Computed values

| Formula | Case | Method | d_Cl–H of the adsorbed species [Å] |
|---|---|---|---|
| HCl* on Si-terminated IrSi(011) (b < a < c) at a preadsorbed P coverage of 10.2 nm⁻² | supercell area of 1.57 nm² | rev-vdW-DF2 | 1.32 |